Calculated properties

When an O atom (bonded to C; O-C 1.14 Å; one of 2 alike) of intact adsorbed Cr(CO)6 on hydroxylated monoclinic HfO2(-111), with 2.3 terminal OH and 2.3 bridging OH per nm² (coverage 0.76 per nm²) is calculated with r2SCAN ΔSCF on r2SCAN+rVV10 geometries (remark: not checked against measurements; a bond of the surface opens), the initial-state part of the O 1s shift (relative to O bonded to C in gaseous Cr(CO)6) is -0.45 eV.
When an O atom (in C2H6ClO3Si; bonded to O and C; accepting an H bond from O) of the adsorbed product of the step O-SiMe2Cl* + O3 → O-SiMeCl(OOOMe)* (earlier: SiMe2Cl2 binds at O-H and loses Cl as HCl) on α-cristobalite SiO2(101) with 4.9 single silanols per nm² (coverage 0.61 per nm²) is calculated with r2SCAN ΔSCF on r2SCAN+rVV10 geometries (remark: its lab check passed, but had no case like this; the product may have lower forms), the initial-state part of the O 1s shift (relative to the substrate's own line) is 2.34 eV.
When a surface O atom (bonded to 3 La, and to Si of the adsorbate; 0.6 Å above the adsorbate-free surface's top heavy atom) beside reacted SiHCl3 (split into Cl2HSi (on La and O) and Cl (on La)) on clean hexagonal La₂O₃(0001) (θ = 0.83 nm⁻²) is calculated with r2SCAN ΔSCF on r2SCAN+rVV10 geometries (remark: its lab check passed, but had no case like this; the substrate's O line converged slowly; other products may be lower), the initial-state part of the O 1s shift (relative to the substrate's own line) is 1.64 eV.